Within HSE06 ΔSCF on r2SCAN+rVV10 geometries, a surface Zr atom (bonded to 6 O and H; 1.3 Å below the adsorbate-free surface's top heavy atom) beside intact adsorbed SiH2Cl2 on hydroxylated monoclinic ZrO2(-111), with 4.5 bridging OH per nm² (coverage 0.75 per nm²) (remark: its lab check passed, but had no case like this; at best metastable, as a reacted form is lower; a bond of the surface opens; less sure for a transition metal in a compound) is found to have a core-level Zr 3d5/2 binding-energy shift (relative to the substrate's own line) of 0.28 eV.